Mobile electrons in Se2Sn (Fd-3m) was studied in HSE06 + SOC, where its highest power factor normalised by the relaxation time at room temperature equals 7.9 ×10¹⁰ W/(m K² s), its highest power factor normalised by the relaxation time at 600 K equals 22 ×10¹⁰ W/(m K² s) and its highest power factor normalised by the relaxation time at 900 K equals 39 ×10¹⁰ W/(m K² s).
Within r2SCAN + SOC, holes in the valence band of AgCu2Se4Ta (P-42m) is found to have a highest power factor normalised by the relaxation time at room temperature of 8.9 ×10¹⁰ W/(m K² s), a highest power factor normalised by the relaxation time at 600 K of 27 ×10¹⁰ W/(m K² s) and a highest power factor normalised by the relaxation time at 900 K of 44 ×10¹⁰ W/(m K² s).
Within HSE06 + SOC, holes in the valence band of Al2Mg3N4 (C2/c) is found to have a highest power factor normalised by the relaxation time at room temperature of 15 ×10¹⁰ W/(m K² s), a highest power factor normalised by the relaxation time at 600 K of 30 ×10¹⁰ W/(m K² s) and a highest power factor normalised by the relaxation time at 900 K of 41 ×10¹⁰ W/(m K² s).
Within HSE06 + SOC, holes in CaMgP2O7 (P-1) (remark: The holes are so heavy that they may hop rather than move in bands, which the calculation assumes) is found to have a highest power factor normalised by the relaxation time at room temperature of 7.0 ×10¹⁰ W/(m K² s), a highest power factor normalised by the relaxation time at 600 K of 5.2 ×10¹⁰ W/(m K² s) and a highest power factor normalised by the relaxation time at 900 K of 4.4 ×10¹⁰ W/(m K² s).
Within r2SCAN + SOC, mobile electrons in PSY (Pnma) (remark: The undoped crystal's own electrons and holes change the coefficient by 10 μV/K or more up to 10¹⁸ per cm³ at 600 K and up to 10¹⁹ at 900 K, and the second set's often at heavier doping and lower temperature too. Those values hang on the gap, and on giving electrons and holes the same relaxation time. r2SCAN usually makes a gap too narrow. HSE06 gives these bands a gap of 0.89 eV) is found to have a highest power factor normalised by the relaxation time at room temperature of 8.9 ×10¹⁰ W/(m K² s), a highest power factor normalised by the relaxation time at 600 K of 19 ×10¹⁰ W/(m K² s) and a highest power factor normalised by the relaxation time at 900 K of 33 ×10¹⁰ W/(m K² s).
Within r2SCAN + SOC, holes in the valence band of scheelite LuNbO4 (I41/a) is found to have a highest power factor normalised by the relaxation time at room temperature of 20 ×10¹⁰ W/(m K² s), a highest power factor normalised by the relaxation time at 600 K of 32 ×10¹⁰ W/(m K² s) and a highest power factor normalised by the relaxation time at 900 K of 32 ×10¹⁰ W/(m K² s).
Within r2SCAN + SOC, holes in the valence band of O4PbTi (I41md) is found to have a highest power factor normalised by the relaxation time at room temperature of 5.6 ×10¹⁰ W/(m K² s), a highest power factor normalised by the relaxation time at 600 K of 15 ×10¹⁰ W/(m K² s) and a highest power factor normalised by the relaxation time at 900 K of 26 ×10¹⁰ W/(m K² s).
Within HSE06 + SOC, mobile electrons in Cu2S (P43212) is found to have a highest power factor normalised by the relaxation time at room temperature of 8.0 ×10¹⁰ W/(m K² s), a highest power factor normalised by the relaxation time at 600 K of 27 ×10¹⁰ W/(m K² s) and a highest power factor normalised by the relaxation time at 900 K of 52 ×10¹⁰ W/(m K² s).
Electrons in Sr2SnTe2S2 (P21/m) was studied in r2SCAN + SOC (remark: The undoped crystal's own electrons and holes change the coefficient by 10 μV/K or more up to 10¹⁸ per cm³ at 600 K and up to 10¹⁹ at 900 K, and the second set's often at heavier doping and lower temperature too. Those values hang on the gap, and on giving electrons and holes the same relaxation time. r2SCAN usually makes a gap too narrow. HSE06 gives these bands a gap of 0.87 eV), where its highest power factor normalised by the relaxation time at room temperature equals 6.6 ×10¹⁰ W/(m K² s), its highest power factor normalised by the relaxation time at 600 K equals 19 ×10¹⁰ W/(m K² s) and its highest power factor normalised by the relaxation time at 900 K equals 36 ×10¹⁰ W/(m K² s).
Within r2SCAN + SOC, holes in GeSb2Se4 (R-3m) (remark: The undoped crystal's own electrons and holes change the coefficient by 10 μV/K or more up to 10¹⁹ per cm³ at 600 K and up to 10¹⁹ at 900 K, and the second set's often at heavier doping and lower temperature too. Those values hang on the gap, and on giving electrons and holes the same relaxation time. r2SCAN usually makes a gap too narrow. HSE06 gives these bands a gap of 0.30 eV) is found to have a peak relaxation-time-normalized power factor at room temperature with S at least 100 μV K⁻¹ in absolute value of 17 ×10¹⁰ W/(m K² s).
Within HSE06 + SOC, holes in the valence band of La3N2Sb (Pmmn) is found to have a peak relaxation-time-normalized power factor at room temperature with S at least 100 μV K⁻¹ in absolute value of 5.8 ×10¹⁰ W/(m K² s).
Mobile electrons in Ag2GeSTe2 (Cmc21) was studied in r2SCAN + SOC (remark: The undoped crystal's own electrons and holes change the coefficient by 10 μV/K or more up to 10¹⁹ per cm³ at 600 K and up to 10²⁰ at 900 K, and the second set's often at heavier doping and lower temperature too. Those values hang on the gap, and on giving electrons and holes the same relaxation time. r2SCAN usually makes a gap too narrow. HSE06 gives these bands a gap of 0.62 eV), where its highest power factor normalised by the relaxation time at room temperature equals 8.1 ×10¹⁰ W/(m K² s), its highest power factor normalised by the relaxation time at 600 K equals 17 ×10¹⁰ W/(m K² s) and its highest power factor normalised by the relaxation time at 900 K equals 22 ×10¹⁰ W/(m K² s).